Simulation summary

Task: estimate the HSE06 on r2SCAN geometries result for an O atom (bonded to 1 In and 3 Zn; 3.39 Å from the defect) at interstitial H (charge +1; as a hydroxyl; nearest metals Zn at 2.5 Å, In at 2.5 Å, Zn at 2.8 Å, In at 2.8 Å and Zn at 2.8 Å) in amorphous InGaZnO_x (In/Ga/Zn molar ratio 1/3/6) (remark: such values missed their lab check; a learned potential made the glass).
Answer: ¹⁷O QCC (C_Q) -2.42 MHz

Task: estimate the LAK on r2SCAN geometries result for an O atom (bonded to 3 In and 1 Zn; 3.94 Å from the defect) at interstitial H (charge -1; as a hydroxyl; nearest metals In at 2.6 Å, In at 2.7 Å, In at 3.0 Å, Zn at 3.0 Å and In at 3.2 Å) in amorphous InGaZnO_x (In/Ga/Zn molar ratio 4/2/3) (remark: such values missed their lab check; a learned potential made the glass; metals trap two of the electrons, and in HSE06 such forms are almost never as stable as charge +1).
Answer: ¹⁷O QCC (C_Q) -3.25 MHz

Task: estimate the HSE06 on r2SCAN geometries result for an O atom (bonded to 1 In, 1 Ga and 2 Zn; 2.72 Å from the defect) at an O vacancy (charge +2; the missing O was bonded to 1 Ga and 3 Zn; nearest metals Ga at 2.3 Å, Zn at 2.6 Å, Zn at 3.1 Å, Zn at 3.5 Å and Ga at 3.6 Å) in low-density non-crystalline InGaZnO4 (mass density 5.53 g/cm³) (remark: such values missed their lab check; a learned potential made the glass; the sign means little, as η is near 1).
Answer: ¹⁷O QCC (C_Q) -3.90 MHz

Q: What does HSE06 on r2SCAN geometries give for an O atom (bonded to 2 In and 1 Ga; 2.76 Å from the defect) at an O vacancy holding one H (charge -1; as H on metal; the missing O was bonded to 3 In and 1 Ga; nearest metals In at 1.8 Å, In at 2.4 Å, Ga at 2.6 Å, In at 3.5 Å and In at 3.6 Å) in amorphous InGaZnO_x (In/Ga/Zn molar ratio 2/1/1) (remark: such values missed their lab check; a learned potential made the glass; it may ionize in a larger cell; metals trap two of the electrons, and in HSE06 such forms are almost never as stable as charge +1; includes a lasting rearrangement of the glass)?
A: The ¹⁷O QCC (C_Q) is 4.73 MHz.

Q: What does HSE06 on r2SCAN geometries give for an O atom (bonded to 1 In, 1 Ga and 1 Zn at 1.86 to 2.14 Å) in amorphous InGaZnO_x (In/Ga/Zn molar ratio 3/1/1) (defect-free, melt-quenched sample 1) (remark: such values missed their lab check; a learned potential made the glass)?
A: The ¹⁷O QCC (C_Q) is 3.39 MHz.

Task: estimate the HSE06 on r2SCAN geometries result for an O atom (bonded to 1 In and 3 Ga; 2.46 Å from the defect) at an O vacancy (charge 0; the missing O was bonded to 1 In and 2 Ga; nearest metals Ga at 1.5 Å, Ga at 1.6 Å, In at 2.3 Å, In at 3.5 Å and Ga at 3.6 Å) in In-Ga-O in the amorphous phase (In:Ga at. ratio 1:1) (remark: such values missed their lab check; a learned potential made the glass; includes a lasting rearrangement of the glass).
Answer: ¹⁷O QCC (C_Q) 3.13 MHz

Q: What does r2SCAN give for an O atom (bonded to 2 In and 2 Zn at 1.95 to 2.27 Å) in amorphous InGaZnO_x (In/Ga/Zn molar ratio 1/1/2) (defect-free, melt-quenched sample 4) (remark: such values missed their lab check; a learned potential made the glass)?
A: The ¹⁷O QCC (C_Q) is 2.54 MHz and the quadrupolar asymmetry parameter η_Q is 0.36.

Q: What does r2SCAN give for an O atom (bonded to 3 Ga; 3.08 Å from the defect) at an O vacancy holding one H (charge -1; as H on metal; the missing O was bonded to 3 Ga; nearest metals Ga at 1.6 Å, Ga at 1.6 Å, Ga at 2.1 Å, Ga at 3.3 Å and Ga at 3.4 Å) in a-Ga2O3 (remark: such values missed their lab check; a learned potential made the glass; metals trap two of the electrons, and in HSE06 such forms are almost never as stable as charge +1; the sign means little, as η is near 1)?
A: The ¹⁷O QCC (C_Q) is -3.36 MHz and the quadrupolar asymmetry parameter η_Q is 0.90.

Q: What does HSE06 on r2SCAN geometries give for an O atom (bonded to 3 In and 1 Zn at 2.08 to 2.21 Å) in amorphous In-Ga-Zn oxide (In:Ga:Zn = 4:1:1) (defect-free, quenched sample 3) (remark: such values missed their lab check; a learned potential made the glass)?
A: The ¹⁷O QCC (C_Q) is 2.58 MHz.

Task: estimate the LAK on r2SCAN geometries result for an O atom (bonded to 3 In; 3.92 Å from the defect) at an O vacancy (charge +2; the missing O was bonded to 1 In and 2 Ga; nearest metals Ga at 2.1 Å, In at 2.3 Å, Ga at 2.8 Å, In at 3.4 Å and Ga at 3.4 Å) in amorphous In-Ga oxide (In:Ga = 3:1) (remark: such values missed their lab check; a learned potential made the glass; includes a lasting rearrangement of the glass).
Answer: ¹⁷O QCC (C_Q) 5.30 MHz

Task: estimate the r2SCAN with semicore states result for an O atom (bonded to 1 Ga and 2 Zn at 1.80 to 1.98 Å) in Ga-Zn-O in the amorphous phase (Ga:Zn at. ratio 2:1) (defect-free, melt-quenched sample 1) (remark: such values missed their lab check; a learned potential made the glass).
Answer: ¹⁷O QCC (C_Q) 4.90 MHz

Task: estimate the HSE06 on r2SCAN geometries result for an O atom (bonded to 2 In and 2 Ga; 2.66 Å from the defect) at interstitial H (charge -1; as a hydroxyl; nearest metals In at 2.6 Å, Ga at 2.6 Å, Ga at 2.8 Å, In at 2.8 Å and In at 3.1 Å) in amorphous In-Ga-Zn oxide (In:Ga:Zn = 10:1:1) (remark: such values missed their lab check; a learned potential made the glass; it may ionize in a larger cell; metals trap two of the electrons, and in HSE06 such forms are almost never as stable as charge +1; includes a lasting rearrangement of the glass).
Answer: ¹⁷O QCC (C_Q) -1.62 MHz

Q: What does LAK on r2SCAN geometries give for an O atom (bonded to 2 In and 1 Zn; 3.99 Å from the defect) at an O vacancy (charge +2; the missing O was bonded to 1 In and 3 Zn; nearest metals In at 2.0 Å, Zn at 2.4 Å, Zn at 2.4 Å, Zn at 2.5 Å and Zn at 3.1 Å) in amorphous InGaZnO_x (In/Ga/Zn molar ratio 1/1/4) (remark: such values missed their lab check; a learned potential made the glass)?
A: The ¹⁷O QCC (C_Q) is 4.22 MHz.

Task: estimate the HSE06 on r2SCAN geometries result for an O atom (bonded to 4 In; 2.70 Å from the defect) at interstitial H (charge -1; as H on metal; nearest metals In at 1.8 Å, In at 2.2 Å, In at 2.8 Å, In at 3.4 Å and In at 3.5 Å) in amorphous In2O3 (remark: such values missed their lab check; a learned potential made the glass; usually not the lowest form at this charge).
Answer: ¹⁷O QCC (C_Q) -2.29 MHz

Task: estimate the LAK on r2SCAN geometries result for an O atom (bonded to 2 In, 1 Ga and 1 Zn; 3.20 Å from the defect) at interstitial H (charge +1; as a hydroxyl; nearest metals Ga at 2.4 Å, Zn at 2.5 Å, Ga at 3.1 Å, In at 3.2 Å and Zn at 3.7 Å) in amorphous InGaZnO_x (In/Ga/Zn molar ratio 3/2/1) (remark: such values missed their lab check; a learned potential made the glass).
Answer: ¹⁷O QCC (C_Q) 3.88 MHz

Task: estimate the r2SCAN with semicore states result for an O atom (bonded to 2 Ga and 1 Zn at 1.82 to 1.96 Å) in amorphous InGaZnO_x (In/Ga/Zn molar ratio 1/4/1) (defect-free, melt-quenched sample 1) (remark: such values missed their lab check; a learned potential made the glass).
Answer: ¹⁷O QCC (C_Q) 5.41 MHz

Q: What does r2SCAN give for an O atom (bonded to 2 In and 2 Zn; 2.79 Å from the defect) at interstitial H (charge -1; as H on metal; nearest metals Zn at 1.6 Å, Zn at 1.7 Å, In at 3.0 Å, Zn at 3.3 Å and In at 3.4 Å) in In-Zn-O in the amorphous phase (In:Zn at. ratio 2:1) (remark: such values missed their lab check; a learned potential made the glass; usually not the lowest form at this charge)?
A: The ¹⁷O QCC (C_Q) is -0.57 MHz and the quadrupolar asymmetry parameter η_Q is 0.87.

Task: estimate the r2SCAN with semicore states result for an O atom (bonded to 1 In, 1 Ga and 2 Zn at 1.92 to 2.22 Å) in amorphous In-Ga-Zn oxide (In:Ga:Zn = 3:1:2) (defect-free, quenched sample 6) (remark: such values missed their lab check; a learned potential made the glass).
Answer: ¹⁷O QCC (C_Q) 3.09 MHz

Q: What does HSE06 on r2SCAN geometries give for an O atom (bonded to 2 Ga and 1 Zn; 3.86 Å from the defect) at an O vacancy (charge +2; the missing O was bonded to 2 Ga and 2 Zn; nearest metals Ga at 2.2 Å, Ga at 2.4 Å, Zn at 2.5 Å, Zn at 2.7 Å and Ga at 3.0 Å) in amorphous Ga-Zn oxide (Ga:Zn = 5:1) (remark: such values missed their lab check; a learned potential made the glass; includes a lasting rearrangement of the glass; the sign means little, as η is near 1)?
A: The ¹⁷O QCC (C_Q) is 5.08 MHz.

Q: What does HSE06 on r2SCAN geometries give for an O atom (bonded to 1 In and 2 Ga; to 1 In and 3 Ga without the defect; 2.55 Å from the defect) at interstitial H (charge -1; as H on metal; nearest metals Zn at 1.6 Å, Ga at 1.8 Å, In at 3.1 Å, Ga at 3.2 Å and Ga at 3.2 Å) in amorphous InGaZnO_x (In/Ga/Zn molar ratio 1/2/1) (remark: such values missed their lab check; a learned potential made the glass; usually not the lowest form at this charge)?
A: The ¹⁷O QCC (C_Q) is 4.51 MHz.

Task: estimate the HSE06 on r2SCAN geometries result for an O atom (bonded to 1 In and 3 Zn; 2.65 Å from the defect) at an O vacancy holding two H (charge 0; as two H on metals; the missing O was bonded to 3 In and 1 Zn; nearest metals In at 2.1 Å, Zn at 2.1 Å, In at 2.2 Å, In at 2.6 Å and Zn at 2.9 Å) in In-Zn-O in the amorphous phase (In:Zn at. ratio 1:3) (remark: such values missed their lab check; a learned potential made the glass).
Answer: ¹⁷O QCC (C_Q) 2.75 MHz

Task: estimate the HSE06 on r2SCAN geometries result for an O atom (bonded to 2 In, 1 Ga and 1 Zn; to 1 In, 1 Ga and 2 Zn without the defect; 2.72 Å from the defect) at an O vacancy holding one H (charge -1; as H on metal; the missing O was bonded to 2 In and 2 Zn; nearest metals Zn at 1.9 Å, In at 1.9 Å, Zn at 2.3 Å, In at 2.6 Å and Zn at 3.7 Å) in amorphous In-Ga-Zn oxide (In:Ga:Zn = 2:1:3) (remark: such values missed their lab check; a learned potential made the glass; it may ionize in a larger cell; metals trap two of the electrons, and in HSE06 such forms are almost never as stable as charge +1).
Answer: ¹⁷O QCC (C_Q) 3.85 MHz

Task: estimate the LAK on r2SCAN geometries result for an O atom (bonded to 2 In, 1 Ga and 1 Zn; 3.09 Å from the defect) at an O vacancy (charge +2; the missing O was bonded to 1 In, 1 Ga and 1 Zn; nearest metals In at 2.8 Å, Zn at 2.9 Å, Ga at 3.1 Å, In at 3.3 Å and Ga at 3.5 Å) in amorphous In-Ga-Zn oxide (In:Ga:Zn = 2:3:1) (remark: such values missed their lab check; a learned potential made the glass; includes a lasting rearrangement of the glass).
Answer: ¹⁷O QCC (C_Q) -1.82 MHz

Q: What does r2SCAN give for an O atom (bonded to 2 In and 2 Ga at 1.90 to 2.33 Å) in amorphous InGaZnO_x (In/Ga/Zn molar ratio 2/2/1) (defect-free, melt-quenched sample 1) (remark: such values missed their lab check; a learned potential made the glass)?
A: The ¹⁷O QCC (C_Q) is -1.82 MHz and the quadrupolar asymmetry parameter η_Q is 0.43.

Q: What does r2SCAN give for an O atom (bonded to 2 In and 2 Ga; 3.73 Å from the defect) at interstitial H (charge +1; as a hydroxyl; nearest metals Ga at 2.4 Å, Ga at 2.4 Å, Ga at 2.7 Å, Ga at 2.8 Å and Ga at 3.0 Å) in In-Ga-O in the amorphous phase (In:Ga at. ratio 1:2) (remark: such values missed their lab check; a learned potential made the glass; includes a lasting rearrangement of the glass)?
A: The ¹⁷O QCC (C_Q) is 3.68 MHz and the quadrupolar asymmetry parameter η_Q is 0.23.

Task: estimate the r2SCAN result for an O atom (bonded to 1 In and 3 Zn; 3.32 Å from the defect) at interstitial H (charge -1; as H on metal; nearest metals Zn at 1.7 Å, Zn at 1.8 Å, In at 2.8 Å, Zn at 2.9 Å and Zn at 3.1 Å) in In-Zn-O in the amorphous phase (In:Zn at. ratio 1:1) (remark: such values missed their lab check; a learned potential made the glass; usually not the lowest form at this charge).
Answer: ¹⁷O QCC (C_Q) -1.67 MHz and quadrupolar asymmetry parameter η_Q 0.82